Calculated properties

interstitial O near the interface of amorphous SiO2 on amorphous InGaZnO4, 1.7 Å into the amorphous InGaZnO4 from interface 2, bonded to 1 O at charge +2, bonded to 1 Ga + 1 In + 1 Zn at charge -2 by HSE06 (remark: one site in one model; a metastable level; not converged with the cell's size; this method missed its lab check; includes rebonding) => vertical trap level ET − EV(a-InGaZnO4) for charge -1 → -2 3.52 eV, E_rel (q: -1 → -2, after the vertical transition) 2.02 eV, vertical trap level ET − EV(a-InGaZnO4) for charge -2 → -1 0.21 eV, E_rel (q: -2 → -1, after the vertical transition) 1.28 eV, mass-weighted distortion ΔQ (-1/-2) 23.4 amu^½ Å